When gold substituting for silicon with added hydrogen close to the interface between SiO2 and Si(001) (z = 3.6 Å into Si, with z = 0 at interface 1) is calculated with TASK (remark: one site in one model; shallow levels aren't counted), the preferred charge state for a Fermi level at the Si valence-band edge is 0.00 e and the stable charge state at the Si CBM is -1 e.
We ran r2SCAN meta-GGA on an O vacancy with added F near the interface of HfO2/SiO2 on Si(001) (depth 0.1 Å into a-SiO2 above interface 1, the upper Si(001) face) (remark: one site in one model; shallow levels aren't counted) and found that its preferred charge state for a Fermi level at the Si valence-band edge is 1 e and its stable charge state at the Si CBM is -1 e.